Task: estimate the DFT-r2SCAN result for Pd6As2Se (No. 12).
Answer: enthalpy of formation -0.29 eV/atom

Q: What does DFT-r2SCAN give for Nb3Ru2Ir (No. 65)?
A: The enthalpy of formation is -0.31 eV/atom.

Task: estimate the DFT-r2SCAN result for RbCu2TaS4 (No. 40).
Answer: enthalpy of formation -1.03 eV/atom

Q: What does DFT-r2SCAN give for ZrFePt2 (No. 123)?
A: The enthalpy of formation is -0.77 eV/atom.

Task: estimate the r²SCAN+rVV10 result for C10H11NO2 (No. 2).
Answer: enthalpy of formation -0.24 eV/atom

Task: estimate the r²SCAN+rVV10 result for C10H10MnN8O6 (No. 2).
Answer: enthalpy of formation -0.46 eV/atom

Q: What does DFT-r2SCAN give for Ba2AgAl4Si3 (P-4m2)?
A: The enthalpy of formation is -0.27 eV/atom.

Q: What does DFT-r2SCAN give for CaCu3S3 (No. 148)?
A: The enthalpy of formation is -0.86 eV/atom.

Q: What does DFT-r2SCAN give for La2ZnGe6 (Cmce)?
A: The enthalpy of formation is -0.54 eV/atom.

Q: What does DFT-r2SCAN give for LaCu2Ge2 (P4/nmm)?
A: The enthalpy of formation is -0.57 eV/atom.

Task: estimate the r²SCAN+rVV10 result for KNa2SbSe4 (No. 121).
Answer: enthalpy of formation -0.92 eV/atom

Q: What does DFT-r2SCAN give for Pd12Au6Al (R-3)?
A: The enthalpy of formation is -0.20 eV/atom.

Task: estimate the r²SCAN+U result for Ba3NiGe2O8 (No. 164).
Answer: enthalpy of formation -2.47 eV/atom

Q: What does DFT-r2SCAN give for V3Mn2Al2 (R-3m)?
A: The enthalpy of formation is -0.32 eV/atom.

Q: What does r²SCAN+rVV10 give for C13H10N4O4 (No. 2)?
A: The enthalpy of formation is -0.06 eV/atom.

Q: What does r²SCAN+rVV10 give for Ba2ZnBiSb (No. 36)?
A: The enthalpy of formation is -0.95 eV/atom.